Simulation summary

Within DFT (LDA), Sb-site Ta (Ta_Sb) (6-fold site) in Sb4Te3 (R-3m, No. 166) (1 out of 16) (remark: doubtful: the moment doesn't fit the electron count, so bands are partly filled on this k-mesh) is found to have a net magnetic moment of the simulation cell (spin only) of 1.341 Bohr magnetons and a maximum site-projected spin moment of 0.627 Bohr magnetons. Si-site As (As_Si) (site 1 of 4) in ordered Ge0.75Si0.25 (P3m1, No. 156) (1 out of 12) was studied in DFT (LDA) (remark: doubtful), where its net magnetic moment of the simulation cell (spin only) equals 0.245 Bohr magnetons and its maximum site-projected spin moment equals 0.044 Bohr magnetons.